First-principles data

When Nb2CuC (space group P63/mmc, #194) is calculated with r²SCAN, the D(E) averaged from about 0.4 eV below to about 0.4 eV above E_F is 0.624 states/eV per atom.
We ran r²SCAN on a W dopant on a Ti site in TiIrSi (space group P31m, #157) (site fraction 1/9) and found that its D(E) averaged from about 0.4 eV below to about 0.4 eV above E_F is 0.574 states/eV per atom.
When Mn substituting for Hf in HfTiP (space group P31m) (1 in 9) is calculated with HSE06, the D(E) averaged from about 0.4 eV below to about 0.4 eV above E_F is 0.491 states/eV per atom, the spin polarization near E_F is -1.10 %, the total spin moment per cell is 3.902 μB and the maximum local spin moment is 4.193 μB.
When a Na dopant on a Sr site (next to 4 P and 3 Pt) in Sr4Pt3P (space group Pmm2, #25) (site fraction 1/16) is calculated with r²SCAN, the D(E) averaged from about 0.4 eV below to about 0.4 eV above E_F is 0.272 states/eV per atom.
We ran HSE06 on a neutral Ga antisite on the Cu site (4-fold site) in Ca2Cu3ZnGa4 (space group P-4m2, #115) (30 atoms/cell) and found that its D(E) averaged from about 0.4 eV below to about 0.4 eV above E_F is 0.321 states/eV per atom.
When a neutral Ca vacancy in Ca3Mg4 (space group P63/m, #176) (28 atoms/cell) is calculated with HSE06, the D(E) averaged from about 0.4 eV below to about 0.4 eV above E_F is 0.616 states/eV per atom.
We ran r2SCAN+SOC on Zr3Au3Cu2 (space group P-62m, #189) and found that its D(E) averaged from about 0.4 eV below to about 0.4 eV above E_F is 0.819 states/eV per atom.
When Cu2InSeS2 (space group Cc, #9) is calculated with BEEF-vdW, the D(E) averaged from about 0.4 eV below to about 0.4 eV above E_F is 0.489 states/eV per atom.